Calculations on B2 ZrRu ((001) biaxial strain, ε = -1.2%) with PET-OMAD-S (machine-learned potential) yield a lowest optical phonon frequency at Γ (imaginary shown as negative) of 187.1 cm-1.

With MACE-MPA-0 (machine-learned potential), we obtain for tetragonal VHfCN (P4/mmm, #123) a lowest optical phonon frequency at Γ (imaginary shown as negative) of 99.41 cm-1.